Calculated properties

(0001) PdPt3 surface [P63/mmc, #194], 7.0 Å thick by GGA-PBEsol -> N(E) within ~0.2 eV of EF 1.995 states/eV per atom